{"compound": "Pb7HgTe8", "space_group": "Pmmm", "method": "r2SCAN+rVV10", "calculated Eg (direct) [eV]": 0.748}